HSE06 predicts that the C_N-Li_Al associate in wurtzite aluminum nitride (charge 0, spin 1/2, about Cs symmetry, nucleus: Al with 3 N at 1.84 to 2.01 Å, 1 C at 1.90 Å and 2 Al at 2.53 Å, 1.9 Å from the atom with the most spin) (remark: this charge is never the stable one; the isotropic part lacks core polarization) has an isotropic hyperfine parameter a for ²⁷Al of -33.7 MHz and a ²⁷Al dipolar hyperfine coupling b (A∥ = a_iso + 2b) of -0.61 MHz.